Compound & Space group & Functional & Formation energy [eV/atom] \\
\hline
AlTaCl8 & Cmcm & r2SCAN+rVV10 & -1.71 \\
BaLa$_2$Co & R-3m, #166 & r2SCAN & 0.07 \\
Sc$_4$Mg$_3$Pd & P4/mmm, #123 & r2SCAN & -0.25 \\
La$_3$Ni$_2$In$_3$ & C2/m, #12 & r2SCAN & -0.55 \\
La$_6$AsP$_3$S$_2$ & C2/m, #12 & r2SCAN+rVV10 & -2.08 \\
Na$_2$LiAs & P6$_3$/mmc, #194 & r2SCAN & -0.65 \\
RuBrF$_4$ & P1, #1 & r2SCAN+rVV10 & -1.59 \\
La3Au2Si3 & Cmcm & r2SCAN & -0.86 \\
half-Heusler ZrIrSb & - & r2SCAN & -1.11 \\
K2CuUCl8 & P2/m & r2SCAN+U & -1.77 \\
ScTi$_3$Fe$_8$ & R3m, #160 & r2SCAN & -0.22 \\
SrZrPd$_2$ & P4/mmm, #123 & r2SCAN & -0.61 \\
Fr2NbNiS4 & Fddd & r2SCAN+rVV10 & -1.23 \\
RbNiThS3 & Cmcm & r2SCAN+rVV10 & -1.62 \\
LaPd$_3$Rh$_4$O$_{12}$ & Im-3, #204 & r2SCAN & -1.19 \\
SnPd₂U & Pnma & r2SCAN & -0.55 \\